Computed values

[DFT (r2SCAN)] cubic Al2PtPd (Fm-3m, cubic): number of electrons in occupied 4d states per Pd atom = 9.4, band center ε_4d − E_F of occupied Pd states = -4.09 eV, number of electrons in occupied 5d states per Pt atom = 9.1, band center ε_5d − E_F of occupied Pt states = -4.41 eV, number of electrons in occupied 3p states per Al atom = 2.2, band center ε_3p − E_F of occupied Al states = -4.82 eV
[DFT (r2SCAN)] rhombohedral SnSc2P (R-3m, rhombohedral): nearest-neighbour Sc–P distance = 2.59 angstrom, nearest-neighbour Sc–Sn distance = 3.07 angstrom
[hybrid DFT (HSE06)] triclinic RbHSeO4 (P1, triclinic): theoretical E_g^dir = 5.95 eV, theoretical electronic band gap E_g with SOC included = 5.95 eV
[r²SCAN+rVV10] CsTmSiS4 (P212121): number of electrons in occupied 5p states per Cs atom = 6.0, cesium 5p band centre (filled states only, valence band top at zero) = -7.38 eV, number of electrons in occupied 5d states per Tm atom = 1.7, number of electrons in occupied 3p states per Si atom = 2.2, number of electrons in occupied 3p states per S atom = 4.8, sulfur 3p band centre (filled states only, valence band top at zero) = -1.84 eV